Calculated properties

KAg2AsCl6 (R3, #146) was studied in r2SCAN+rVV10, where its calculated min. direct gap equals 2.92 eV. Cu3(AsO4)2 (P-1) was studied in hybrid DFT (HSE06), where its calculated min. direct gap equals 4.00 eV.